HSE06 run on CaAl₂S₂Se₂ (Cccm), neutral vacancy on the Ca sublattice (V_Ca), 56 atoms/cell (remark: doubtful) finished: M_tot per cell = 2 μB
PET-MAD-S 1.6 (machine-learned potential) run on Ta₃Nb₃W₄Mo₄ (Cmmm) finished: formation energy from the elements = 0.0 eV/atom
SOGGA run on 211 MAX phase Ti₂AlC, Ge-for-C substitution (Ge_C), 1/8 substitution (remark: doubtful: it includes the strain energy of another functional's geometry) finished: ΔE_sub = 3.9 eV
r²SCAN+D3(BJ) run on LaAgF₄(101) surface (P4/mmm), 9.9 Å thick finished: computed minimum vertical band gap = 3.358 eV
SevenNet-l3i5 (machine-learned potential) run on FeCo₂Ni₂(101̄1) surface (R3̄m), 6.4 Å thick finished: surface formation energy = 2.4 J m⁻²
rev-vdW-DF2 run on Ti₅NbAl₆ (Immm) (remark: doubtful: it includes the strain energy of another functional's geometry) finished: formation energy from the elements = -0.4 eV/atom
PBEsol run on Mg2TiPd9 (P4/mmm), neutral Pd-on-Mg antisite, 48-atom cell finished: density of states N(E) averaged over approximately EF ± 0.4 eV = 0.844 states/eV per atom
PBEsol run on Fe3Pt (P63/mmc) finished: formation energy from the elements = 0.0 eV/atom
TM run on Zr2BiO2 (I4/mmm), neutral Zr-on-Bi antisite, 25-atom cell finished: density of states N(E) averaged over approximately EF ± 0.4 eV = 0.480 states/eV per atom
r²SCAN run on YNi₄ZnSn₂(112̄0) surface (R3̄m), 6.3 Å thick finished: work function φ = 4.4 eV
r²SCAN run on Rh3BSn (I4/mcm), (100) surface, 5.7 Å film finished: average nearest-neighbor distance ⟨dNN⟩ = 2.118 Å, extent of the slab's atomic coordinates along the surface normal = 4.702 Å, shortest interatomic distance = 1.919 Å
PBEsol run on BaZnP, (010) film, about 12 Å thick (on the ordered crystal's own axes) finished: CBM depth below vacuum = 2.7 eV
r²SCAN run on Ti₂CoCu(110) surface (Fm3̄m), 8.4 Å thick finished: work function φ = 4.1 eV
r²SCAN run on Mg₇Sn(100) surface (I4/mmm), 6.7 Å thick finished: surface formation energy = 0.8 J m⁻²
sX-LDA run on MgCd2O3 (Cmc21), (100) surface, 10.5 Å film finished: CBM depth below vacuum = 4.4 eV
r²SCAN+SOC run on Nb4PdPt3Ge4 (Pm) finished: volume = 16 Å^3/atom
r²SCAN+rVV10 run on NbW₃Se₇Te (P3m1), neutral vacancy on the Se sublattice (V_Se) (site 4 of 7), supercell size: 48 atoms, reference: pure elements finished: formation energy E_f = 2.5 eV
r²SCAN run on MnFePtAl₃ (I4/mmm) finished: density of states N(E) averaged over approximately EF ± 0.4 eV = 0.484 states/eV per atom, spin polarization near the Fermi level = -33.46 %, largest single-site spin moment (m_max) = 3.363 μB
r²SCAN run on Ba4ScBi3O12 (Im-3m), neutral Sc-on-Bi antisite, 40-atom cell, from the pure elements finished: formation energy E_f = -6.9 eV
r²SCAN run on Ba₂ScIrO₆ (Fm3̄m), Br-for-O substitution (Br_O), 1/18 substitution finished: density of states N(E) averaged over approximately EF ± 0.4 eV = 0.259 states/eV per atom, spin polarization near the Fermi level = -72.11 %, M_tot per cell = 5 μB, largest single-site spin moment (m_max) = 0.857 μB
PBEsol run on In₅AlSb₆ (P4̄m2), Bi-for-Sb substitution (Bi_Sb) (site 2 of 3), 1/24 substitution finished: computed HOMO-LUMO gap = 0.027 eV
PET-OMat-S (machine-learned potential) run on IrCoGa₂ (P4/mmm) finished: volume = 13 Å^3/atom
PBEsol+DMFT run on TiCuAl (Imma) finished: maximum dynamically screened moment of a d shell in the paramagnetic state = 0.542 μB, largest instantaneous d-electron local moment = 1.723 μB
r²SCAN run on Ba₃YFe₂O₉ (P3̄m1) finished: density of states N(E) averaged over approximately EF ± 0.4 eV = 0.154 states/eV per atom, largest single-site spin moment (m_max) = 2.980 μB